Hf2TiN (C2221, no. 20) by r2SCAN => magnetic moment 0.0 μB/atom
NdCu4Si2 (Cmmm, no. 65) by r2SCAN (remark: 4f moments left out) => magnetic moment 0.0 μB/atom
NbGa2 (I41/amd) by r2SCAN => magnetic moment 0.0 μB/atom
Ca2Ir (I4/mcm, no. 140) by r2SCAN => magnetic moment 0.0 μB/atom
Ba8PtO2 (C2/m, no. 12) by r2SCAN => magnetic moment 0.1 μB/atom
AlZr6N4 (P63/mmc) by r2SCAN => magnetic moment 0.0 μB/atom
Y16Si31P (Fmm2) by r2SCAN => magnetic moment 0.0 μB/atom
SrCuHf7O16 (P1, no. 1) by PBE0 (remark: the magnetic order is undecided) => magnetic moment 0.0 μB/atom
Y8Sc23CrO48 (P2, no. 3) by r2SCAN (remark: the magnetic order is undecided) => magnetic moment 0.0 μB/atom
MnSiO3 (C2/c, no. 15) by r2SCAN+U => magnetic moment 0.0 μB/atom
Ba4Au7GaF32 (P1, no. 1) by r2SCAN => magnetic moment 0.0 μB/atom
CrTi2O6 (P-1, no. 2) by r2SCAN+U (remark: the magnetic order is undecided) => magnetic moment 0.2 μB/atom
BaTa4O11 (P6322, no. 182) by r2SCAN => magnetic moment 0.0 μB/atom
SrCd2P2 (P-3m1, no. 164) by r2SCAN+rVV10 => magnetic moment 0.0 μB/atom
Y5Se2 (C2/c, no. 15) by r2SCAN => magnetic moment 0.0 μB/atom
CuIn3P2Te2 (P-4m2, no. 115) by HSE06+D3 => magnetic moment 0.0 μB/atom
Hf4BN3 (C2/m, no. 12) by r2SCAN => magnetic moment 0.0 μB/atom
tetragonal SrMoO4 by vdW-DF-cx => magnetic moment 0.0 μB/atom
Y4RhAl (F-43m, no. 216) by r2SCAN => magnetic moment 0.0 μB/atom
Sc5SiS4 (I4/m) by r2SCAN => magnetic moment 0.0 μB/atom
Sb4SiTe7 (P-3m1, no. 164) by r2SCAN+D4 => magnetic moment 0.0 μB/atom
La2Pd2O7 (Fd-3m, no. 227) by r2SCAN+rVV10 => magnetic moment 0.0 μB/atom
HfSiO4 (I41/amd, no. 141) by HSE06 => magnetic moment 0.0 μB/atom
Zn2OS (I-42d) by r2SCANh => magnetic moment 0.0 μB/atom